Calculated properties

Q: What does DFT (r2SCAN) give for orthorhombic SrCo2SbN in No. 63?
A: The field gradient Vzz (N) is -2.20 ×10²¹ V/m², the field gradient's asymmetry (N) is 0.37, the quadrupole coupling size (N) is 1.09 MHz and the highest NQR line (N) is 0.916 MHz.

Task: estimate the r2SCAN+rVV10 result for cubic KUS3 in No. 221.
Answer: band centre from the valence band top (filled shells, S 3p) -2.09 eV

Q: What does DFT (r2SCAN) give for tetragonal ScMgTi2N in No. 123?
A: The formation energy is -0.79 eV/atom.

Q: What does r2SCAN+rVV10 give for Sr2SnGeSe4 in P2/m?
A: The volume is 27.8 Å³/atom.

Task: estimate the DFT (r2SCAN) result for tetragonal CaRh4Ge2 in No. 136.
Answer: states at the Fermi level 0.62 per eV per atom

Task: estimate the DFT (r2SCAN) result for rhombohedral KPaN2 in No. 166.
Answer: formation energy -1.41 eV/atom

Task: estimate the DFT (r2SCAN) result for LaTa4Ge2 in Cmmm.
Answer: plasma frequency 3.89 eV, rms Fermi velocity 4.45 ×10⁵ m/s, resistivity times mean free path 15.5 ×10⁻¹⁶ Ω m², lowest plasma frequency 2.70 eV, highest plasma frequency 4.72 eV and resistivity times mean free path along best axis 10.1 ×10⁻¹⁶ Ω m²

Q: What does r2SCAN+rVV10 give for monoclinic RbNiPaTe3 in No. 11?
A: The nearest neighbours (Ni–Te) is 2.52 Å, the nearest neighbours (Pa–Te) is 2.92 Å and the nearest neighbours (Rb–Te) is 3.62 Å.

Q: What does DFT (r2SCAN) give for monoclinic BaCuGaF6 in No. 5?
A: The energy above hull is 127 meV/atom, the cohesive energy is 4.48 eV/atom and the density is 4.53 g/cm³.

Q: What does r2SCAN+rVV10 shifted to the HSE06 gap give for triclinic C26H42Cl4N4O in No. 1?
A: The refractive index at 589 nm (at 38° from c) is 1.63, the refractive index at 589 nm (at 16° from a) is 1.76 and the refractive index at 589 nm (at 26° from b) is 1.77.

Q: What does r2SCAN+rVV10 give for cubic BaSrAuAs in No. 216?
A: The shear modulus is 25.2 GPa, the Young's modulus is 63.6 GPa, the Poisson ratio is 0.26, the density is 7.08 g/cm³, the hydrostatic bulk modulus is 44.9 GPa and the universal anisotropy index is 0.47.

Q: What does r2SCAN+rVV10 give for LaGeBi in Cmcm?
A: The absorption of a small sphere in water (400 to 700 nm) is 16 μm²/μm³ and the absorption of a small sphere in water (700 to 1350 nm) is 5.1 μm²/μm³.

Task: estimate the r2SCAN shifted to the HSE06 gap result for rhombohedral KTe3O6F in No. 148.
Answer: onset of direct absorption at 1 per μm 4.60 eV, calculated onset above band gap 0.13 eV, onset of direct absorption at 10 per μm 4.93 eV, direct absorption at 589 nm 0.00 per μm and efficiency of an ideal solar cell 0.5 μm thick by direct absorption 0.0 %

Q: What does r2SCAN+rVV10 give for rhombohedral GeP2Se6 in No. 146?
A: The electron mass (in the ab plane) is 0.20 m_e and the electron mass (along c) is 0.34 m_e.

Q: What does DFT (r2SCAN) give for orthorhombic ordered BaGe0.5Si0.5 in No. 38?
A: The resistivity times mean free path along worst axis is 172 ×10⁻¹⁶ Ω m².

Task: estimate the DFT (r2SCAN) result for Nb4GeC3 in P63/mmc.
Answer: states at the Fermi level 0.40 per eV per atom

Task: estimate the DFT (r2SCAN) result for orthorhombic Ta5Si in No. 65.
Answer: colour CIELAB (L*) 80, colour CIELAB (a*) 1, colour CIELAB (b*) 5 and colour CIELAB (C*) 6

Task: estimate the r2SCAN + SOC result for rhombohedral LiSbF6 in No. 148.
Answer: valence spin splitting 0.00 meV, valence spin splitting coefficient α 0.00 eV Å, conduction spin splitting 0.00 meV and conduction spin splitting coefficient α 0.00 eV Å

Q: What does r2SCAN+rVV10 give for tetragonal La2PdAgSb4 in No. 115?
A: The interband ε2 (0.5 eV) is 66, the interband ε2 (0.75 eV) is 33, the interband ε2 (1 eV) is 20, the interband ε2 (1.25 eV) is 13, the interband ε2 (1.5 eV) is 9.6 and the interband ε2 (2 eV) is 12.

Q: What does DFT (r2SCAN) give for Ce5NpN6 in C2/m?
A: The magnetic moment is 0.58 μB/atom.

Q: What does DFT (r2SCAN) give for rhombohedral TlInS2 in No. 166?
A: The field gradient Vzz (Tl) is -9.24 ×10²¹ V/m², the field gradient's asymmetry (Tl) is 0.00, the field gradient Vzz (In) is 1.92 ×10²¹ V/m², the field gradient's asymmetry (In) is 0.00, the quadrupole coupling size (In) is 35.8 MHz and the highest NQR line (In) is 5.97 MHz.

Task: estimate the DFT (r2SCAN) result for the 119Sn Mössbauer spectrum of orthorhombic CuScSnTe2Se in No. 63.
Answer: isomer shift against CaSnO3 or SnO2 (Sn) 3.77 mm/s, quadrupole splitting (Sn) -0.34 mm/s, field gradient Vzz (Sn) 4.13 ×10²¹ V/m² and field gradient's asymmetry (Sn) 0.04

Task: estimate the r2SCAN+rVV10 result for orthorhombic Y2InAs in No. 63.
Answer: mean Bader basin volume (Y) 17.2 Å³, mean Bader basin volume (In) 34.3 Å³ and mean Bader basin volume (As) 36.1 Å³

Task: estimate the DFT (r2SCAN) result for orthorhombic La4RhGe3 in No. 25.
Answer: mean Bader basin volume (La) 24.8 Å³, mean Bader basin volume (Rh) 25.8 Å³ and mean Bader basin volume (Ge) 28.1 Å³